[ωB97M-V//PBE0-D3(BJ)] gas-phase reaction CoMe(CO)4 → CoMe(CO)3 + CO (remark: this method missed its lab check; a ground state's spin is unsure): bond dissociation enthalpy at 298 K = 106.3 kJ/mol, Gibbs energy of reaction at 298 K and 1 bar = 54 kJ/mol, Gibbs energy of reaction at 500 K and 1 bar = 19 kJ/mol, Gibbs energy of reaction at 700 K and 1 bar = -15 kJ/mol
[transition-state theory on HSE06-D3(BJ)//r2SCAN+rVV10] dimerized Si(100)-(2×1) surface saturated with one H atom per dimer atom, reaction Si-H* + TiBr4 → Si-Br* + TiHBr3, 1.18 nm² periodic slab, gas held at 10 Pa (remark: r2SCAN+rVV10 missed its lab check on sticking probabilities): log10 of the net rate per site in s⁻¹, ignoring competing reactions (150 °C) = -4.9, log10 of the net rate per site in s⁻¹, ignoring competing reactions (250 °C) = -4.0, log10 of the net rate per site in s⁻¹, ignoring competing reactions (350 °C) = -3.5, log10 of the net rate per site in s⁻¹, ignoring competing reactions (450 °C) = -3.0
[r2SCAN+rVV10//rev-vdW-DF2] the reaction CCCHCC* → CHCC* + C2* on Al-terminated θ-CuAl2(001) (remark: not checked against measurements; the surface itself rearranges): reaction energy (each species adsorbed separately) = 0.17 eV
[transition-state theory on optB88-vdW//r2SCAN+rVV10] clean (110) surface of tungsten, reaction CoCp(CO)2 → C7H4CoO2* + H* (by C-H scission; CoCp(CO)2 = dicarbonyl(cyclopentadienyl)cobalt), 1.13 nm² periodic slab, gas held at 10 Pa (remark: r2SCAN+rVV10 missed its lab check on sticking probabilities; the adsorbed molecule has a nearly broken bond; with estimated vibrations): log10 of the rate constant of the reaction from the adsorbed state in s⁻¹ (250 °C) = 3.6
[HSE06 ΔSCF on r2SCAN+rVV10 geometries] amorphous HfO2 with 6.7 OH per nm², C atom (in C4H10Al; bonded to 2 H, C and Al; one of 2 alike) of the adsorbed product of the step O-H* + AlEt3 → O-AlEt2* + C2H6, coverage 0.84 per nm² (remark: not checked against measurements; one small patch, and a learned potential made the glass; the product may have lower forms): core-level C 1s binding-energy shift (relative to C bonded to 2 H, C and Al in gaseous AlEt3) = -1.79 eV
[r2SCAN-D4//ωB97X-D3(BJ)] gaseous Ta(SiMe3)F4, name: tetrafluoro(trimethylsilyl)tantalum (remark: not checked against measurements): vertical ionization energy = 9.20 eV, adiabatic ionization energy (the cation is rearranged) = 7.61 eV, vertical electron affinity = 0.49 eV, adiabatic electron affinity = 1.10 eV, anion vertical detachment energy = 1.88 eV
[r2SCAN+rVV10//rev-vdW-DF2] HCN adsorbed on Ru(0001) precovered with 5.9 N per nm², 1.02 nm² cell (remark: the same calculation in rev-vdW-DF2 missed its lab check on clean surfaces): adsorption energy (negative if bound) = -1.38 eV, change in adsorption energy from the clean surface (positive if weaker) = 0.92 eV
[rev-vdW-DF2] 0°-aligned WSe2 bilayer undergoing interlayer slip from AbA-BcB to AbA-CaC stacking, 8 GPa pressure applied perpendicular to the layers, first letter is the lowest site, anion sites in capitals (remark: not checked against measurements; sensitive to the choice of valence shells): energy of a shear domain wall (Frenkel-Kontorova model) = 1.880 eV/nm, energy of a tensile domain wall (Frenkel-Kontorova model) = 2.938 eV/nm, width of a tensile domain wall (Frenkel-Kontorova model) = 3.19 nm
[RPBE] cobalt (P63/mmc, No. 194), nitrogen interstitial (N_i), FM, at 1 bar N2, compound formation neglected (remark: this method missed its lab check on heats of solution): log10 of the solubility in N atoms per host atom (100 °C) = -16.5, log10 of the solubility in N atoms per host atom (400 °C) = -11.2, log10 of the solubility in N atoms per host atom (800 °C) = -8.6
[r2SCAN] iridium (Fm-3m, No. 225), Si solute atom at an Ir lattice site, coherent TB on (111), (remark: this method missed its lab check): change in the fault energy per 1% of sites (estimated for a dilute random solution) = -6.9 mJ/m²
[r2SCAN+rVV10] Ba-substituted m-phase ZrO2 (P21/c) with a Ba cation fraction of 3.12% and a compensating O-vacancy fraction of 1.56%, polar-phase (001) in-plane lattice, ε_∥ = -3%, this phase in its lowest-energy epitaxial orientation, single quasirandom Zr31BaO63 supercell (remark: not checked against measurements): calculated band gap (counting any defect levels) = 4.19 eV
[r2SCAN+rVV10] short-circuited TiN(111)/HfO2(001)/TiN(111) capacitor with a polar Pca2_1 film and Ti-terminated electrodes, 8 cation planes thick, rock-salt TiN strained to fit the film, abrupt single-domain model, polarization counted from cubic fluorite, at the interface that the polarization points away from (remark: not checked against measurements): distance from the film's outermost cations to the electrode's first plane = 2.77 Å, buckling of the electrode's first plane = 0.16 Å, Bader charge of the nearer half of the electrode = 6.33 e/nm², mean Bader charge of the film's outermost O = -1.40 e, greatest height of the film's O beyond its outermost cations = 1.67 Å